Q: What does r²SCAN+U give for Br3 Ce1 K1 in C2/m?
A: The valence band edge splitting ΔEv between spin channels is 3.27 eV and the opposite-spin CBM relative to the overall CBM is 0.03 eV.

Task: estimate the r²SCAN+U result for silver neptunyl(V) selenite (AgNpO2(SeO3)) in P-1.
Answer: valence band edge splitting ΔEv between spin channels 0.12 eV and opposite-spin CBM relative to the overall CBM 0.37 eV

Task: estimate the r²SCAN+U result for Cs3 F8 Mo1 in I-42m.
Answer: valence band edge splitting ΔEv between spin channels 1.57 eV and opposite-spin CBM relative to the overall CBM 0.42 eV

Q: What does r²SCAN+U give for Mg30 Mn1 O32 V1 in P4/mmm?
A: The valence band edge splitting ΔEv between spin channels is 1.15 eV and the opposite-spin CBM relative to the overall CBM is 0.04 eV.

Q: What does r²SCAN+rVV10 give for Na3 Pu1 Sb2 Te6 in C2/m?
A: The valence band edge splitting ΔEv between spin channels is 0.20 eV and the opposite-spin CBM relative to the overall CBM is 0.70 eV.

Task: estimate the r²SCAN+rVV10 result for Br8 Cl1 Pa2 in C2/m.
Answer: valence band edge splitting ΔEv between spin channels 1.90 eV and opposite-spin CBM relative to the overall CBM 0.70 eV

Task: estimate the r²SCAN+U result for Ba2 Cu3 F2 O4 in I4/mmm.
Answer: valence band edge splitting ΔEv between spin channels 0.76 eV and opposite-spin CBM relative to the overall CBM 0.02 eV

Task: estimate the r²SCAN+rVV10 result for Cs2NaCmCl6 in Fm-3m.
Answer: valence band edge splitting ΔEv between spin channels 0.54 eV and opposite-spin CBM relative to the overall CBM 1.04 eV

Task: estimate the r²SCAN+U result for F6 Ti1 U1 in Immm.
Answer: valence band edge splitting ΔEv between spin channels 5.80 eV and opposite-spin CBM relative to the overall CBM 0.83 eV

Task: estimate the DFT (r2SCAN) result for Al3 Gd1 O8 Pb2 in Pn-3m.
Answer: valence band edge splitting ΔEv between spin channels 0.06 eV and opposite-spin CBM relative to the overall CBM 0.03 eV

Task: estimate the r²SCAN+U result for O10 Sr1 V4 in Cm.
Answer: valence band edge splitting ΔEv between spin channels 2.11 eV and opposite-spin CBM relative to the overall CBM 0.36 eV

Q: What does r²SCAN+rVV10 give for C11H13CuNO6 in P21?
A: The valence band edge splitting ΔEv between spin channels is 0.01 eV and the opposite-spin CBM relative to the overall CBM is 2.00 eV.

Q: What does r²SCAN+U give for Mn1 Ni1 O8 P2 in R3?
A: The valence band edge splitting ΔEv between spin channels is 0.05 eV and the opposite-spin CBM relative to the overall CBM is 0.09 eV.

Q: What does r²SCAN+U give for Ba3 Np2 O9 V1 in Cc?
A: The valence band edge splitting ΔEv between spin channels is 0.35 eV and the opposite-spin CBM relative to the overall CBM is 0.60 eV.

Q: What does r²SCAN+U give for Ag3 F6 Mn1 in P21/c?
A: The valence band edge splitting ΔEv between spin channels is 0.51 eV and the opposite-spin CBM relative to the overall CBM is 0.23 eV.

Q: What does DFT (r2SCAN) give for Ce1 H6 Rb1 Ru1 in F-43m?
A: The valence band edge splitting ΔEv between spin channels is 0.49 eV and the opposite-spin CBM relative to the overall CBM is 0.73 eV.